| crystal | case | method | remark | result |
|---|---|---|---|---|
| Ti substituting for Al at the Σ5 (310)[001] symmetric tilt grain boundary in L12 Al₃Sc | number of solute atoms per unit GB area = 0.95 nm⁻² | r2SCAN | - | nearest-neighbor Ti-Al distance (shortest) 2.63 angstrom; nearest-neighbor Ti-Sc distance (shortest) 3.09 angstrom; normal expansion relative to the clean grain boundary 0.01 angstrom |
| gaseous Hf(OSiH2OSiH2OSiH2OSiH2I)I3 | - | ωB97X-D3(BJ) | - | dipole moment 6.10 D |
| gaseous MoOBr | name: bromooxomolybdenum | PBE0-D3(BJ)//ωB97X-D3(BJ) | not checked against measurements; a ground state's spin is unsure | adiabatic electron affinity (EA_a) 1.33 eV; vertical electron detachment energy of the anion 1.36 eV |
| gas-phase reaction GaCpCl2 → GaCpCl + Cl | - | PBE0-D3(BJ) | not checked against measurements | bond dissociation enthalpy (BDE) at 298 K 401.9 kJ/mol; entropy of reaction, ΔS_rxn (T = 298 K, P = 1 bar) 146 J/(mol K) |
| atomic F adsorbed on bare Ti(0001) | coverage 0.84 per nm² | vdW-DF2 | - | shortest bond from adsorbate F to surface Ti 2.14 angstrom |
| HfO₂ with the monoclinic P21/c structure, Al acceptors on 6.25% of the cation sublattice, O-site vacancies (1.56%) providing charge compensation | cell and ions relaxed to zero stress, single Hf₃₀Al₂O₆₃ SQS cell | HSE06 on r²SCAN+rVV10 geometries | not checked against measurements | relative energy with respect to the ferroelectric Pca2_1 phase -68.0 meV per formula unit |
| pair of neutral Cl and Os atoms in vacuum | different orbitals for different spins, lowest state found | scalar-relativistic MP2 | unlike r2SCAN's | number of unpaired electrons (n_α − n_β) at r = 1.5 Å 1 |
| SiH4 adsorbed on Cu(100), with half a layer of Cl in fourfold hollows (c(2×2)) | adsorbed without dissociation, 0.99/nm² | vdW-DF2 | not checked against measurements | E_ads (negative for stable adsorption) -0.18 eV |